Simulation summary

1. zincblende GaAs, H_i–V_Ga complex, charge 0, spin 1, about Cs symmetry, nucleus: As with 4 Ga at 2.45 to 2.47 Å, 4.06 Å from the atom with the most spin, mean of 2 alike: HSE06 (remark: the ground state is unsure) ⁷⁵As nuclear quadrupole coupling constant 15.7 MHz, EFG asymmetry parameter η 0.49, site spin magnetisation (Voronoi-cell integration) 0.047 electrons, spin-up minus spin-down s occupation in the atom's PAW sphere 0.001 electrons, integrated p spin density inside the atomic PAW sphere 0.028 electrons